Calculated properties

C$_4$H$_6$ClN$_3$Zn [P2$_1$/c, monoclinic] was studied in r2SCAN+rVV10, where its CBM effective mass equals 4.00 m_e. Within r2SCAN+rVV10, Cu$_2$SrCs$_2$Cl$_6$ [C2/m, monoclinic] is found to have a CBM effective mass of 0.49 m_e. In$_2$Te$_3$ (indium sesquitelluride) [P6$_1$, hexagonal] was studied in r2SCAN+rVV10, where its CBM effective mass equals 0.69 m_e. As measured, In2Te3 (F-43m) has an electron mass of 0.7 m_e (300 K). Within r2SCAN+rVV10, UCuCl$_6$ [C2/m, monoclinic] is found to have a CBM effective mass of 1.70 m_e. Ga$_2$Te$_5$ (digallium pentatelluride) [Cc, monoclinic] was studied in r2SCAN+rVV10, where its CBM effective mass equals 0.39 m_e. LiZnSb (lithium zinc antimonide) [F$\bar{4}$3m, cubic] was studied in r2SCAN, where its CBM effective mass equals 0.29 m_e. Within r2SCAN+rVV10, GaSF [Pmn2$_1$, orthorhombic] is found to have a CBM effective mass of 0.41 m_e. Within r2SCAN+U, UHgTl$_2$Br$_6$ [P1, triclinic] is found to have a CBM effective mass of 37.00 m_e. Within r2SCAN+U+rVV10, RuNiCsBr$_6$ [P312, trigonal] is found to have a CBM effective mass of 21.00 m_e. Within r2SCAN, scheelite RuRbO$_4$ is found to have a CBM effective mass of 6.70 m_e. Within r2SCAN+rVV10, Ac$_2$GeI$_2$ [R$\bar{3}$m, rhombohedral] is found to have a CBM effective mass of 0.48 m_e. Within r2SCAN+rVV10, Sn$_2$CaTe$_3$ [P$\bar{3}$m1, trigonal] is found to have a CBM effective mass of 0.28 m_e. Within r2SCAN+U+rVV10, PdMnRb$_2$Br$_6$ [Fm$\bar{3}$m, cubic] is found to have a CBM effective mass of 0.40 m_e. IrLi$_3$O$_4$ [C2/m, monoclinic] was studied in r2SCAN, where its CBM effective mass equals 15.00 m_e. MoAgKBr$_6$ [C2/c, monoclinic] was studied in r2SCAN+U+rVV10, where its CBM effective mass equals 6.60 m_e. NaOH·4H$_2$O [P2$_1$2$_1$2$_1$, orthorhombic] was studied in r2SCAN+rVV10, where its CBM effective mass equals 0.53 m_e. Within r2SCAN+rVV10, C$_{14}$H$_{18}$O$_3$ [P1, triclinic] is found to have a CBM effective mass of 7.20 m_e. Within r2SCAN+rVV10, C17H12O5 [P21] is found to have a CBM effective mass of 10.00 m_e. Within r2SCAN+rVV10, C$_{12}$H$_{11}$CdN$_9$O$_3$ [C2, monoclinic] is found to have a CBM effective mass of 4.40 m_e. C13H10O3 [P-1] was studied in r2SCAN+rVV10, where its CBM effective mass equals 10.00 m_e. Pu$_2$Li$_2$KO$_7$ [C2/m, monoclinic] was studied in r2SCAN, where its CBM effective mass equals 4.30 m_e. Within r2SCAN, Hf$_2$ON$_2$ [P1, triclinic] is found to have a CBM effective mass of 0.59 m_e. Na$_3$CoN$_6$O$_{12}$ [R$\bar{3}$, rhombohedral] was studied in r2SCAN+U, where its CBM effective mass equals 4.30 m_e. Within r2SCAN, MgGaF5 [C2221] is found to have a CBM effective mass of 0.57 m_e. LuZn₃As₃ [P6₃/mmc] was studied in r2SCAN, where its CBM effective mass equals 0.36 m_e. AgCs$_6$Br$_5$ [C2/m, monoclinic] was studied in r2SCAN+rVV10, where its CBM effective mass equals 1.50 m_e. Within r2SCAN+U+rVV10, FeF$_6$ [C2/c, monoclinic] is found to have a CBM effective mass of 7.40 m_e. Within r2SCAN, BaCaSe$_2$O$_8$ [R$\bar{3}$, rhombohedral] is found to have a CBM effective mass of 0.59 m_e. PbZn2(BO3)2 [Pccn] was studied in r2SCAN, where its CBM effective mass equals 0.74 m_e. Within r2SCAN, SrHF$_3$ [P2$_1$/c, monoclinic] is found to have a CBM effective mass of 0.57 m_e. Within r2SCAN+rVV10, KCsGeSeS$_2$ [C2/m, monoclinic] is found to have a CBM effective mass of 1.20 m_e. Within r2SCAN, ScZrTaO6 [P42nm] is found to have a CBM effective mass of 1.80 m_e.